First-principles data

According to transition-state theory on rev-vdW-DF2//r²SCAN+rVV10, the reaction F* + H* → HF(g) (recombinative desorption) at two bonded surface atoms (Si-F and Ge-H) on otherwise H-covered Si(110) (1.25 nm² cell) (remark: r2SCAN+rVV10 missed its lab check on barriers; the products lie above the transition state) has a log₁₀(k/s⁻¹) for barrier crossing at 400 °C of -5.4, a log₁₀(k/s⁻¹) for barrier crossing at 600 °C of -1.1, a log₁₀(k/s⁻¹) for barrier crossing at 800 °C of 1.6 and a log₁₀(k/s⁻¹) for barrier crossing at 1000 °C of 3.5.

At the transition-state theory on RPBE//r²SCAN+rVV10 level, the reaction SiH2* → SiH* + H* (decomposition of an adsorbed fragment; the group's H moves to a surface Si atom that is two bonds from its site) bridging the two atoms of one dimer (Si and Si) on otherwise adsorbate-free Si(001)-2×1 at −1.5% in-plane strain (2.29 nm² slab cell) (remark: r2SCAN+rVV10 missed its lab check on barriers; the path was followed in a higher electronic state) shows a log10 of the rate constant in s⁻¹ at 400 °C of 5.7, a log10 of the rate constant in s⁻¹ at 600 °C of 7.4, a log10 of the rate constant in s⁻¹ at 800 °C of 8.4 and a log10 of the rate constant in s⁻¹ at 1000 °C of 9.2.

According to transition-state theory on r²SCAN+rVV10, the etch step (*O)2Si(CH3)2 + HF(g) + HF(g) → (*O)2SiF(CH3) + CH4(g) + HF(g) (HF replacing CH3, with a second HF as the proton's relay) on amorphous SiO2 with 4.1 Si-CH3 per nm² (at the Si that starts bonded to O at 1.64, O at 1.65, C at 1.84 and C at 1.85 Å, whose 1.85 Å bond breaks, 1.45 nm² cell) (remark: this method missed its lab check on barriers; may include the release of crowding strain; one patch of a glass that a learned potential made; one site of one small amorphous model) has a log₁₀[k(25 °C)/s⁻¹] for reaction from the adsorbed complex of -19.8, a log₁₀[k(250 °C)/s⁻¹] for reaction from the adsorbed complex of -6.3 and a log₁₀[k(600 °C)/s⁻¹] for reaction from the adsorbed complex of 0.8.